HSE06 ΔSCF on r2SCAN+rVV10 geometries gives a surface Ga atom (bonded to 3 N, and to Cl of the adsorbate; level with the adsorbate-free surface's top heavy atom) beside reacted AlCl3 (split into AlCl2 (on Ga and N) and Cl (on Ga)) on bare GaN(10-10) (coverage 1.01 per nm²) (remark: its lab check passed, but had no case like this; other products may be lower) a binding energy offset of the gallium 2p3/2 photoemission peak from the substrate's own peak of 0.61 eV.